Calculated properties

Experimentally, Mo3Si (Pm-3n) has a Young's modulus of 304.11 GPa. A15 Mo3Si (No. 223) was studied in r²SCAN, where its Young's modulus (isotropic average) equals 358 GPa and its orientation-averaged Poisson's ratio equals 0.275.

Measurements on SnSe (Pnma) find a Young's modulus of 39 GPa (α). Within r²SCAN, α-SnSe (Pnma) is found to have a Young's modulus (isotropic average) of 39.0 GPa, a stiffness matrix element C11 of 40.9 GPa, a stiffness matrix element C12 of 9.4 GPa, a stiffness matrix element C13 of 12.4 GPa, a stiffness matrix element C33 of 26.5 GPa and a stiffness matrix element C44 of 28.9 GPa.

In the lab, B6O (R-3m) shows a Young's modulus of 459 GPa (ceramic, 298 K, with <1% B2O3, extrapolated to zero porosity). Within r²SCAN, alpha-B6O is found to have a Young's modulus (isotropic average) of 503 GPa, an orientation-averaged Poisson's ratio of 0.144, a stiffness matrix element C11 of 613 GPa, a stiffness matrix element C12 of 123 GPa and a stiffness matrix element C13 of 47.3 GPa.